First-principles data

We ran rev-vdW-DF2 on a cubic ZrIr2Zn(110) slab [Fm-3m] (4.4 Å thin film) (remark: doubtful: it includes the strain energy of another functional's geometry) and found that its surface energy σ is 2.05 J/m2.
We ran SOGGA on an orthorhombic LaZrCu(100) slab [Cmcm] (10.1 Å thin film) (remark: doubtful: it includes the strain energy of another functional's geometry) and found that its surface energy σ is 1.27 J/m2.
We ran vdW-DF2 on a tetragonal BaMg2AgSi(100) slab [I4mm] (6.8 Å thin film) (remark: doubtful: it includes the strain energy of another functional's geometry) and found that its surface energy σ is 0.73 J/m2.
We ran GGA-PBEsol on a monoclinic YNiAu(001) slab [P2_1/c] (6.8 Å thin film) and found that its surface energy σ is 1.59 J/m2.